Calculated properties

Within DFT-PBEsol, trigonal HfZr<sub>3</sub>Al<sub>4</sub>N<sub>8</sub> (space group P-3m1, no. 164) (remark: doubtful: it includes the strain energy of another functional's geometry) is found to have an energy of mixing ΔE<sub>mix</sub> (reference states: ZrAlN<sub>2</sub> and HfAlN<sub>2</sub>, both in space group P-3m1) of -1.158 meV atom⁻¹.